DFT results

o-HfO2 (Pca21), N–Ti complex (N_O–Ti_Hf), most stable configuration of each charge state / DD-r2SCAN (remark: not checked against measurements) / trace of the relaxation volume tensor for q = -1, EF at the VBM -1.3 Å3 / defect relaxation volume in charge state -1 at EF = E_CBM -3.1 Å3 / rate of change of the formation energy with equibiaxial tensile strain in (001), charge -1, Fermi level at the top of the valence band 42 meV/% / dE_f/dε (uniaxial stress ∥ [100], tensile ε > 0, q = -1, EF = E_VBM) 21 meV/%
wurtzite GaN (P63mc), Au on Ga's site, in its lowest form at each charge / r²SCAN (remark: not checked against measurements) / trace of the relaxation volume tensor for q = -1, EF at the VBM 8.6 Å3 / defect relaxation volume in charge state -1 at EF = E_CBM 2.9 Å3 / rate of change of the formation energy with equibiaxial tensile strain in (001), charge -1, Fermi level at the top of the valence band -178 meV/% / dE_f/dε (uniaxial stress ∥ [100], tensile ε > 0, q = -1, EF = E_VBM) -60 meV/%
β-Ga2O3 (C2/m), C on O's site next to C on O's site, in its lowest form at each charge / HSE (remark: not checked against measurements) / trace of the relaxation volume tensor for q = +1, EF at the VBM 7.0 Å3 / defect relaxation volume in charge state +1 at EF = E_CBM 14.4 Å3
4H-CSi, As at an interstitial site (As_i), at the energy minimum of the migration path / r²SCAN (remark: not checked against measurements) / trace of the relaxation volume tensor for q = +3, EF at the VBM 26.9 Å3 / defect relaxation volume in charge state +3 at EF = E_CBM 27.9 Å3
zincblende GeSi, Rh substitutional on Si (Rh_Si), ordered phase of the alloy, minimum-energy defect configuration at each q / r²SCAN (remark: the same atoms are lower as another defect; the spin is unsure; not checked against measurements) / trace of the relaxation volume tensor for q = -1, EF at the VBM -1.8 Å3 / defect relaxation volume in charge state -1 at EF = E_CBM 1.0 Å3 / biaxial strain coefficient of the defect formation energy ((001) plane, tensile positive), lowest value over all orientations, charge state -1, Fermi energy at the valence-band edge -67 meV/% / upper bound over defect orientations of the formation energy change per unit tensile biaxial strain in the (001) plane, charge -1, Fermi level at VBM 53 meV/% / dE_f/dε for uniaxial stress ∥ [110] (ε > 0 in tension, q = -1, EF = E_VBM, min. over orientations) -120 meV/% / max. dE_f/dε over orientations (uniaxial stress ∥ [110], tensile ε > 0, q = -1, EF = E_VBM) 55 meV/%
diamond cubic Si (Fd-3m), substitutional Re impurity (Re_Si), most stable configuration of each charge state / DD-r2SCAN / trace of the relaxation volume tensor for q = +1, EF at the VBM 3.4 Å3 / defect relaxation volume in charge state +1 at EF = E_CBM 0.7 Å3 / rate of change of the formation energy with equibiaxial tensile strain in (001), charge +1, Fermi level at the top of the valence band -27 meV/% / dE_f/dε (uniaxial stress ∥ [110], tensile ε > 0, q = +1, EF = E_VBM) -12 meV/%
β-N4Si3, Ag at an interstitial site (Ag_i), most stable configuration of each charge state / r²SCAN (remark: not checked against measurements) / trace of the relaxation volume tensor for q = +1, EF at the VBM 4.1 Å3 / defect relaxation volume in charge state +1 at EF = E_CBM 6.5 Å3 / rate of change of the formation energy with equibiaxial tensile strain in (001), charge +1, Fermi level at the top of the valence band -168 meV/% / dE_f/dε (uniaxial stress ∥ [100], tensile ε > 0, q = +1, EF = E_VBM) -49 meV/%
CNb (Fm-3m), H bound to the Nb vacancy, hydrogen with 1 C in its first coordination shell / r²SCAN (remark: rough, from a coarse k-mesh) / relaxation volume -1.2 Å3
MgO (Fm-3m), Pb substitutional on Mg (Pb_Mg), most stable configuration of each charge state / r²SCAN (remark: not checked against measurements) / relaxation volume in charge state 0 20.4 Å3 / rate of change of formation energy with (001) in-plane biaxial tensile strain at charge 0 -294 meV/% / dE_f/dε (uniaxial stress ∥ [110], tensile ε > 0, q = 0) -140 meV/%
α-Ti (P63/mmc), Sb on Ti's site / RPBE (remark: the same calculation in PBEsol missed its lab check) / relaxation volume 2.8 Å3 / formation energy sensitivity to equibiaxial tensile strain in the (001) plane, ∂E_form/∂ε 0 meV/% / ∂E_form/∂ε for [100] uniaxial loading with free lateral relaxation, tensile strain positive 0 meV/%
zincblende InP, Al–vacancy complex (Al_In–V_In), at the energy minimum of the migration path / HSE (remark: the same calculation in r2SCAN missed its lab check) / trace of the relaxation volume tensor for q = -3, EF at the VBM -29.7 Å3 / defect relaxation volume in charge state -3 at EF = E_CBM -72.3 Å3
θ-Al2O3 (C2/m), N–vacancy complex (N_O–V_O), most stable configuration of each charge state / HSE (remark: not checked against measurements) / trace of the relaxation volume tensor for q = -1, EF at the VBM 1.6 Å3 / defect relaxation volume in charge state -1 at EF = E_CBM -5.7 Å3 / rate of change of the formation energy with equibiaxial tensile strain in (001), charge -1, Fermi level at the top of the valence band -17 meV/% / dE_f/dε (uniaxial stress ∥ [100], tensile ε > 0, q = -1, EF = E_VBM) -47 meV/%
hcp Ru (P63/mmc), vacancy of Ru / GGA-PBEsol (remark: this method missed its lab check) / relaxation volume -4.2 Å3 / formation energy sensitivity to equibiaxial tensile strain in the (001) plane, ∂E_form/∂ε 129 meV/% / ∂E_form/∂ε for [100] uniaxial loading with free lateral relaxation, tensile strain positive 47 meV/%
MnP-type NiSi (Pnma), Mo on Ni's site next to a vacancy of Ni, in the lowest form on its migration path / r²SCAN (remark: a rival form or path lies close; not checked against measurements) / relaxation volume 2.9 Å3
argutite (GeO2), Hf substitutional on Ge (Hf_Ge), most stable configuration of each charge state / HSE (remark: not checked against measurements) / relaxation volume in charge state 0 10.2 Å3 / rate of change of formation energy with (001) in-plane biaxial tensile strain at charge 0 -156 meV/% / dE_f/dε (uniaxial stress ∥ [100], tensile ε > 0, q = 0) -43 meV/%
Si2Ti (Cmcm), Ti-on-Si antisite (Ti_Si), Si (4c), 1NN: Si, 2.51 Å / r²SCAN / ΔV_rel, 216-site supercell 6.0 Å3 / separation between the defect atom and its nearest Si neighbour 2.56 Å / Q_Bader(Ti), defect atom 1.12 e
monoclinic ZrO2 (P21/c), Cr on Zr's site, in its lowest form at each charge / HSE (remark: not checked against measurements) / trace of the relaxation volume tensor for q = -1, EF at the VBM -3.3 Å3 / defect relaxation volume in charge state -1 at EF = E_CBM -2.7 Å3
Al2Pt (Fm-3m), Al vacancy (V_Al) / r²SCAN / ΔV_rel, 192-site supercell -5.2 Å3 / shortest vacancy–Pt distance 2.56 Å
quartz (O2Si) (P3221), N–F complex (N_O–F_i), most stable configuration of each charge state / HSE (remark: not checked against measurements) / relaxation volume in charge state 0 12.0 Å3 / rate of change of formation energy with (001) in-plane biaxial tensile strain at charge 0 -48 meV/% / dE_f/dε for uniaxial stress ∥ [100] (ε > 0 in tension, q = 0, min. over orientations) -36 meV/% / highest slope of formation energy vs. tensile strain among defect orientations, uniaxial stress along [100], charge 0 -4 meV/%
Al5Mo (R-3c), Al-on-Mo antisite (Al_Mo) / r²SCAN / ΔV_rel, 192-site supercell 5.6 Å3
Re2Al (I4/mmm), Al on Re's site / r²SCAN / ΔV_rel, 96-site supercell 1.1 Å3 / Bader charge on the Al antisite 1.71 e
GaInO4Zn (P2/m), Ag substitutional on Ga (Ag_Ga), ordered cation arrangement, most stable geometry at each charge q / HSEsol (remark: not checked against measurements) / trace of the relaxation volume tensor for q = +1, EF at the VBM 7.8 Å3 / defect relaxation volume in charge state +1 at EF = E_CBM 11.4 Å3
wurtzite AlN, Li–Ti complex (Li_Al–Ti_Al), most stable configuration of each charge state / HSE (remark: not checked against measurements) / relaxation volume in charge state 0 5.9 Å3 / rate of change of formation energy with (001) in-plane biaxial tensile strain at charge 0 -201 meV/% / dE_f/dε for uniaxial stress ∥ [100] (ε > 0 in tension, q = 0, min. over orientations) -72 meV/% / highest slope of formation energy vs. tensile strain among defect orientations, uniaxial stress along [100], charge 0 -71 meV/%
Ni2Si (Pnma), F substitutional on Si (F_Si) / r²SCAN / ΔV_rel, 192-site supercell 0.5 Å3 / separation between the defect atom and its nearest Ni neighbour 2.15 Å / displacement of the F defect atom from its site center 0.37 Å / Q_Bader(F), defect atom -0.75 e
AlNi3 (Pm-3m), Cl at an interstitial site (Cl_i), another low site, Cl next to 6 Ni, host Ni displaced off the lattice sites, 1.21 Å from the nearest ideal Ni site / r²SCAN (remark: run without spin, though r2SCAN would give the crystal moments; rough, from a coarse k-mesh) / relaxation volume 22.2 Å3
Al3Nb (I4/mmm), O bound to the Al vacancy, energetically most favorable Al site, O adjacent to 4 Al and 1 Nb / r²SCAN (remark: rough, from a coarse k-mesh) / relaxation volume 3.2 Å3
Al (Fm-3m), substitutional Zr impurity (Zr_Al) / r²SCAN / ΔV_rel, 216-site supercell 10.3 Å3 / separation between the defect atom and its nearest Al neighbour 2.87 Å
rhombohedral AlLaO3 (R-3c), N substitutional on O (N_O), most stable configuration of each charge state / HSE (remark: rough, as the host's stress is far from linear; not checked against measurements) / relaxation volume in charge state 0 2.5 Å3
rutile SnO2 (P42/mnm), Al on Sn's site next to a vacancy of O, in its lowest form at each charge / DD-r2SCAN (remark: not checked against measurements) / trace of the relaxation volume tensor for q = +2, EF at the VBM -4.7 Å3 / defect relaxation volume in charge state +2 at EF = E_CBM 12.5 Å3
BN (F-43m), Mn substitutional on B (Mn_B), most stable configuration of each charge state / HSE (remark: the spin is unsure; not checked against measurements) / trace of the relaxation volume tensor for q = +1, EF at the VBM 8.3 Å3 / defect relaxation volume in charge state +1 at EF = E_CBM 8.8 Å3 / biaxial strain coefficient of the defect formation energy ((001) plane, tensile positive), lowest value over all orientations, charge state +1, Fermi energy at the valence-band edge -342 meV/% / upper bound over defect orientations of the formation energy change per unit tensile biaxial strain in the (001) plane, charge +1, Fermi level at VBM -296 meV/% / dE_f/dε for uniaxial stress ∥ [110] (ε > 0 in tension, q = +1, EF = E_VBM, min. over orientations) -173 meV/% / max. dE_f/dε over orientations (uniaxial stress ∥ [110], tensile ε > 0, q = +1, EF = E_VBM) -149 meV/%
AlAu (P21/m), oxygen displaced off-center from the gold lattice site, 2e Au site with nearest neighbour Al at 2.61 Å (β = 92°) / r²SCAN / ΔV_rel, 240-site supercell -4.7 Å3 / separation between the defect atom and its nearest Al neighbour 1.80 Å / displacement of the O defect atom from its site center 1.32 Å / Q_Bader(O), defect atom -1.80 e
zircon-type O4SiZr, Na at an interstitial site (Na_i), at the energy minimum of the migration path / r²SCAN (remark: not checked against measurements) / trace of the relaxation volume tensor for q = +1, EF at the VBM 8.2 Å3 / defect relaxation volume in charge state +1 at EF = E_CBM 12.6 Å3